Computed values

Crystal  Case  Method  Remark  Result
isolated neutral Ta–Hg atom pair  unrestricted formalism, lowest electronic state obtained  scalar-relativistic MP2  unlike r2SCAN's  twice the total spin projection (2S_z) at 2.4 Å 3; twice the total spin projection (2S_z) at 2.6 Å 3
isolated neutral Re–Os atom pair  unrestricted formalism, lowest electronic state obtained  scalar-relativistic r2SCAN  -  twice the total spin projection (2S_z) at 0.45 Å 3; twice the total spin projection (2S_z) at 0.5 Å 1; twice the total spin projection (2S_z) at 0.6 Å 1; twice the total spin projection (2S_z) at 0.7 Å 3; twice the total spin projection (2S_z) at 0.8 Å 3; twice the total spin projection (2S_z) at 0.9 Å 3